Calculated properties

gaseous Mo(CO)(PH3), name: carbonyl(phosphine)molybdenum by binary-encounter-Bethe (BEB) theory on Hartree-Fock orbitals with an ωB97M-V threshold (remark: not checked against measurements; Hartree-Fock's electronic state may differ from DFT's; a ground state's spin is unsure) → electron-impact ionization rate coefficient (Maxwellian electrons, kT = 2 eV) 1.6e-15 m³/s, electron-impact ionization rate coefficient (Maxwellian electrons, kT = 3 eV) 7.4e-15 m³/s, electron-impact ionization rate coefficient (Maxwellian electrons, kT = 5 eV) 3.2e-14 m³/s, electron-impact ionization rate coefficient (Maxwellian electrons, kT = 10 eV) 1.2e-13 m³/s
gaseous ZnHI, name: hydridoiodozinc by binary-encounter-Bethe (BEB) theory on Hartree-Fock orbitals with an ωB97M-V threshold (remark: not checked against measurements) → electron-impact ionization rate coefficient (Maxwellian electrons, kT = 2 eV) 5.2e-16 m³/s, electron-impact ionization rate coefficient (Maxwellian electrons, kT = 3 eV) 3.6e-15 m³/s, electron-impact ionization rate coefficient (Maxwellian electrons, kT = 5 eV) 1.9e-14 m³/s, electron-impact ionization rate coefficient (Maxwellian electrons, kT = 10 eV) 8e-14 m³/s
gaseous B(CF3)Cl2, name: dichloro(trifluoromethyl)borane by binary-encounter-Bethe (BEB) theory on Hartree-Fock orbitals with an ωB97M-V threshold (remark: not checked against measurements) → electron-impact ionization rate coefficient (Maxwellian electrons, kT = 2 eV) 6.8e-17 m³/s, electron-impact ionization rate coefficient (Maxwellian electrons, kT = 3 eV) 8.6e-16 m³/s, electron-impact ionization rate coefficient (Maxwellian electrons, kT = 5 eV) 8e-15 m³/s, electron-impact ionization rate coefficient (Maxwellian electrons, kT = 10 eV) 5.5e-14 m³/s
gaseous SnMeI3, name: triiodo(methyl)tin by binary-encounter-Bethe (BEB) theory on Hartree-Fock orbitals with an ωB97M-V threshold (remark: not checked against measurements) → electron-impact ionization rate coefficient (Maxwellian electrons, kT = 2 eV) 9.8e-16 m³/s, electron-impact ionization rate coefficient (Maxwellian electrons, kT = 3 eV) 7.4e-15 m³/s, electron-impact ionization rate coefficient (Maxwellian electrons, kT = 5 eV) 4.3e-14 m³/s, electron-impact ionization rate coefficient (Maxwellian electrons, kT = 10 eV) 1.9e-13 m³/s
gaseous PdCl2, name: palladium dichloride by binary-encounter-Bethe (BEB) theory on Hartree-Fock orbitals with an ωB97M-V threshold (remark: not checked against measurements; Hartree-Fock's electronic state may differ from DFT's) → electron-impact ionization rate coefficient (Maxwellian electrons, kT = 2 eV) 1.6e-16 m³/s, electron-impact ionization rate coefficient (Maxwellian electrons, kT = 3 eV) 1.7e-15 m³/s, electron-impact ionization rate coefficient (Maxwellian electrons, kT = 5 eV) 1.2e-14 m³/s, electron-impact ionization rate coefficient (Maxwellian electrons, kT = 10 eV) 6.9e-14 m³/s
gaseous W(C2H4)(CO)5, name: pentacarbonyl(ethylene)tungsten by binary-encounter-Bethe (BEB) theory on Hartree-Fock orbitals with an ωB97M-V threshold (remark: not checked against measurements; its ionization threshold is unsure; Hartree-Fock's electronic state may differ from DFT's) → electron-impact ionization rate coefficient (Maxwellian electrons, kT = 2 eV) 1.1e-15 m³/s, electron-impact ionization rate coefficient (Maxwellian electrons, kT = 3 eV) 6e-15 m³/s, electron-impact ionization rate coefficient (Maxwellian electrons, kT = 5 eV) 3.1e-14 m³/s, electron-impact ionization rate coefficient (Maxwellian electrons, kT = 10 eV) 1.5e-13 m³/s
gaseous AlMe3(py), name: trimethyl(pyridine)aluminium by binary-encounter-Bethe (BEB) theory on Hartree-Fock orbitals with an ωB97M-V threshold (remark: not checked against measurements) → electron-impact ionization rate coefficient (Maxwellian electrons, kT = 2 eV) 7.2e-16 m³/s, electron-impact ionization rate coefficient (Maxwellian electrons, kT = 3 eV) 5.4e-15 m³/s, electron-impact ionization rate coefficient (Maxwellian electrons, kT = 5 eV) 3.3e-14 m³/s, electron-impact ionization rate coefficient (Maxwellian electrons, kT = 10 eV) 1.7e-13 m³/s
gaseous CH2=CHCN, name: acrylonitrile by binary-encounter-Bethe (BEB) theory on Hartree-Fock orbitals with an ωB97M-V threshold (remark: not checked against measurements) → electron-impact ionization rate coefficient (Maxwellian electrons, kT = 2 eV) 9.6e-17 m³/s, electron-impact ionization rate coefficient (Maxwellian electrons, kT = 3 eV) 9.5e-16 m³/s, electron-impact ionization rate coefficient (Maxwellian electrons, kT = 5 eV) 7.3e-15 m³/s, electron-impact ionization rate coefficient (Maxwellian electrons, kT = 10 eV) 4.4e-14 m³/s
gaseous RuMe2, name: dimethylruthenium by binary-encounter-Bethe (BEB) theory on Hartree-Fock orbitals with an ωB97M-V threshold (remark: not checked against measurements; Hartree-Fock's electronic state may differ from DFT's) → electron-impact ionization rate coefficient (Maxwellian electrons, kT = 2 eV) 6.2e-16 m³/s, electron-impact ionization rate coefficient (Maxwellian electrons, kT = 3 eV) 3.9e-15 m³/s, electron-impact ionization rate coefficient (Maxwellian electrons, kT = 5 eV) 2.1e-14 m³/s, electron-impact ionization rate coefficient (Maxwellian electrons, kT = 10 eV) 9.6e-14 m³/s
gaseous P(vinyl)3, name: trivinylphosphine by binary-encounter-Bethe (BEB) theory on Hartree-Fock orbitals with an ωB97M-V threshold (remark: not checked against measurements) → electron-impact ionization rate coefficient (Maxwellian electrons, kT = 2 eV) 7.5e-16 m³/s, electron-impact ionization rate coefficient (Maxwellian electrons, kT = 3 eV) 5e-15 m³/s, electron-impact ionization rate coefficient (Maxwellian electrons, kT = 5 eV) 2.8e-14 m³/s, electron-impact ionization rate coefficient (Maxwellian electrons, kT = 10 eV) 1.3e-13 m³/s
gaseous GaMe2(SiH3), name: dimethyl(silyl)gallium by binary-encounter-Bethe (BEB) theory on Hartree-Fock orbitals with an ωB97M-V threshold (remark: not checked against measurements) → electron-impact ionization rate coefficient (Maxwellian electrons, kT = 2 eV) 4.1e-16 m³/s, electron-impact ionization rate coefficient (Maxwellian electrons, kT = 3 eV) 3.1e-15 m³/s, electron-impact ionization rate coefficient (Maxwellian electrons, kT = 5 eV) 2e-14 m³/s, electron-impact ionization rate coefficient (Maxwellian electrons, kT = 10 eV) 1e-13 m³/s
gaseous Zr(SiH3)4, name: tetrakis(silyl)zirconium by binary-encounter-Bethe (BEB) theory on Hartree-Fock orbitals with an ωB97M-V threshold (remark: not checked against measurements; Hartree-Fock's electronic state may differ from DFT's) → electron-impact ionization rate coefficient (Maxwellian electrons, kT = 2 eV) 1.2e-15 m³/s, electron-impact ionization rate coefficient (Maxwellian electrons, kT = 3 eV) 8e-15 m³/s, electron-impact ionization rate coefficient (Maxwellian electrons, kT = 5 eV) 4.5e-14 m³/s, electron-impact ionization rate coefficient (Maxwellian electrons, kT = 10 eV) 2e-13 m³/s